Task: estimate the HSE06@PBE result for As2Te3 (C2/m).
Answer: calculated width of the largest electronic gap close to EF 0.700 eV
When it is measured, the band gap is 1.0 eV (298 K).

Task: estimate the rVV10 result for the (100) surface of Ti2SeS (Imm2) (8.2 Å film) (remark: doubtful: it includes the strain energy of another functional's geometry).
Answer: specific surface energy 1.55 J m-2